crystal; system; theory; remark; shortest bond from adsorbate Si to surface Pt [Å]; shortest bond from adsorbate H to surface Pt [Å]; longest Si-H bond length within the adsorbate [Å]
SiH3 adsorbate on the Si-terminated (011) surface of PtSi (axis setting b < a < c) precovered with 17.7 Pt atoms per nm²; 1.58 nm² cell; rev-vdW-DF2; a bond is so stretched that an adsorbate may be little more than its pieces; 2.29; 1.64; 1.57